First-principles data

Crystal	Symmetry	Method	E_vac − E_CBM (semilocal DFT) [eV]	VBM depth below vacuum (semi-local functional) [eV]
BaK2O4Ra2 (001)	Cm, No. 8	DFT-r2SCAN	0.67	2.14